Pb2Zn(BO3)2 (C2/m)
functional: r2SCAN meta-GGA
net spin moment: 0.00 Bohr magnetons per atom